We ran DFT-r2SCAN on the (10-10) surface of SiSn (P-3m1) (3.7 Å film, hydrogen-capped) and found that its calculated band gap is 1.79 eV. When the rhombohedral NiSi₂Sr (112̄0) surface (R3m) (7.8 Å thin film) is calculated with DFT-HSE06, the calculated band gap is 0.00 eV. When the (110) surface of Ti4Ga5Sn (P4/m) (4.5 Å film) is calculated with HSEsol, the calculated band gap is 0.00 eV. When the cubic MnV₃ (110) surface (Fm3̄m) (6.1 Å thin film) is calculated with BLYP, the calculated band gap is 0.00 eV. We ran DFT-r2SCAN on the tetragonal Al₃Pt₂Rh (110) surface (P4/mmm) (10.3 Å thin film) and found that its calculated band gap is 0.00 eV. When the cubic F₆K₂NaRh (110) surface (Fm3̄m) (11.8 Å thin film) is calculated with HISS, the calculated band gap is 5.39 eV. When monoclinic Cu₂InPd₂ (C2/m) is calculated with DFT-r2SCAN, the calculated band gap is 0.00 eV. When the tetragonal Rh₅SiZn₄ (110) surface (P4/mmm) (6.2 Å thin film) is calculated with rev-vdW-DF2, the calculated band gap is 0.00 eV. We ran DFT-HSE06 on the tetragonal Ir₄Zn₅ (110) surface (I4/mmm) (16.9 Å thin film) and found that its calculated band gap is 0.00 eV. We ran DFT-PBEsol on a (101) film of Mg5PdAg4 (about 13 Å thick ({510} on the underlying cubic axes), with Au for the outermost Ag) and found that its calculated band gap is 0.00 eV. As measured, SrS (Fm-3m) has a band gap of 4.1 eV (298 K). We ran rSCAN on hexagonal SrS (strontium sulfide) (P6₃/mmc) and found that its calculated band gap is 2.45 eV. We ran DFT-HSE06 on the rhombohedral NaS₂Zr (112̄0) surface (R3̄m) (9.1 Å thin film) and found that its calculated band gap is 0.00 eV. We ran r2SCAN+rVV10 on the double perovskite MnNiO₆Sc₂ (010) surface (10.7 Å thin film) (remark: not the ground state) and found that its calculated band gap is 1.43 eV. We ran DFT-HSE06 on Cd4Sn3GeAs8 (I-4m2) and found that its calculated band gap is 0.00 eV. In the lab, bulk CrOCl (Pmmn) shows a band gap of 2.8 eV. We ran DFT-r2SCAN on an isolated sheet of orthorhombic CrOCl (chromium(III) oxychloride) (Pmmn) (1L) and found that its calculated band gap is 1.54 eV. We ran PBEsol+DMFT on the tetragonal Co₄Ga₃Ta (100) surface (I4/mmm) (6.1 Å thin film) and found that its calculated band gap is 0.00 eV. When the (110) surface of Fe2Ir3Zn (P4/mmm) (5.7 Å film) is calculated with DFT-HSE06, the calculated band gap is 0.00 eV. We ran B1WC on monoclinic CdSe₅Sn₅Te (Cm) (remark: doubtful: the cells may differ in a second way, such as a distortion that only some of them made, so their differences needn't come from the stated change) and found that its calculated band gap is 0.85 eV. We ran DFT-HSE06 on the hexagonal AlC₂RuZr₄ (112̄0) surface (P6̄m2) (4.9 Å thin film) and found that its calculated band gap is 0.00 eV. We ran DFT-HSE06 on monoclinic AlAs₄BGa₂ (Cm) and found that its calculated band gap is 1.18 eV. We ran DFT-r2SCAN on the orthorhombic Al₂As₃In (100) surface (Pmn2₁) (6.2 Å thin film) and found that its calculated band gap is 0.81 eV. When monoclinic Cu₃Ge₂Sr (C2/m) is calculated with DFT-HSE06, the calculated band gap is 0.00 eV. In experiments on bulk Au3Cu (ordered L1_2, Pm-3m), the band gap is 0 eV (metallic, no gap). We ran DFT-HSE06 on the tetragonal Au₃Cu (100) surface (I4/mmm) (5.9 Å thin film) and found that its calculated band gap is 0.00 eV. As measured, bulk RhAs (B31, Pnma) has a band gap of 0 eV (a metal, no gap). We ran DFT-HSE06 on a (100) slab of cherepanovite (rhodium monoarsenide) (8.4 Å thin film) and found that its calculated band gap is 0.00 eV.